{"formula": "Au2Ba(10-11)", "sg": "P6/mmm", "xc": "RPBE", "NH2 adsorption energy (RPBE) [eV]": 0.15}